DFT results

hybrid DFT (HSE06) gives Bi14MoO24 (P1) an electronic contribution to the dielectric constant of 4.91, a RI of 2.22, a double refraction of 0.021, a R (below E_g) of 0.143 and an electronic polarizability α_e of 89.9 Å³ per formula unit.

hybrid DFT (HSE06) gives Al1 As1 S1 Zn1 (R3m, no. 160) an electronic contribution to the dielectric constant of 6.55, a RI of 2.56, a double refraction of 0.026, a R (below E_g) of 0.192 and an electronic polarizability α_e of 13.2 Å³ per formula unit.

hybrid DFT (HSE06) gives Ba1 Co1 Cr2 O8 (C2/m, no. 12) an electronic contribution to the dielectric constant of 3.60, a RI of 1.90, a double refraction of 0.138, a R (below E_g) of 0.096 and an electronic polarizability α_e of 20.4 Å³ per formula unit.

hybrid DFT (HSE06) predicts that Ag3AsS3 (R3c) has an electronic contribution to the dielectric constant of 6.80, a RI of 2.61, a double refraction of 0.245, a R (below E_g) of 0.199 and an electronic polarizability α_e of 23.9 Å³ per formula unit. In the lab, it shows an electronic permittivity of 7.45 (proustite, in the basal plane, 295 K), a refractive index of 2.98 (single crystal, at 633 nm, light polarisation listed as parallel, [001] acoustic wave) and a size of the birefringence of 0.21 (at 10600 nm).

DFT (r2SCAN) predicts that Ca1 Ge2 O5 (P-1, no. 2) has an electronic contribution to the dielectric constant of 3.54, a phonon contribution to the static permittivity of 7.72, a RI of 1.88, a double refraction of 0.060, a R (below E_g) of 0.094 and an electronic polarizability α_e of 9.96 Å³ per formula unit.

hybrid DFT (HSE06) predicts that Gd1 Mn3 O12 V4 (R-3, no. 148) has an electronic contribution to the dielectric constant of 7.25, a RI of 2.69, a double refraction of 0.061, a R (below E_g) of 0.210 and an electronic polarizability α_e of 33.3 Å³ per formula unit.

hybrid DFT (HSE06) gives As1 Se2 (C2/m, no. 12) an electronic contribution to the dielectric constant of 15.2, a RI of 3.89, a double refraction of 1.801, a R (below E_g) of 0.350 and an electronic polarizability α_e of 14.7 Å³ per formula unit.

r²SCAN+rVV10 and HSE06 gives Au3 F8 (P21/c, no. 14) an electronic contribution to the dielectric constant of 3.12, a phonon contribution to the static permittivity of 1.61, a RI of 1.77, a double refraction of 0.333, a R (below E_g) of 0.077 and an electronic polarizability α_e of 15.2 Å³ per formula unit.